First-principles data

Crystal; Space group; Functional; Remark; Result
BiScAl2O6; R3; PBE0; -; "calculated largest energy gap near the Fermi level 4.920 eV; calculated occupied-unoccupied gap 4.920 eV"
Na3LiCl4; Pm-3m; PET-OMat-S (machine-learned potential); doubtful: the cell and its end members may not have kept one structure; ΔE_mix vs. Fm-3m NaCl and Fm-3m LiCl 25.20 meV per atom
ZnCdC2O6; R-3; PBE+D3(BJ); -; volume 10.6 Å^3/atom
K4NiPdAs4; C2/m; r2SCAN; -; bulk elastic modulus 24 GPa